Cu₆Y₂Sr₂Ba₂O₁₃ (space group Fmm2), at T = 300 K by r2SCAN meta-GGA → median phonon group velocity (heat-carrying modes, minimum-κ direction) 2.1 km s⁻¹, median relaxation time τ of the heat carriers in the most thermally resistive direction 11 ps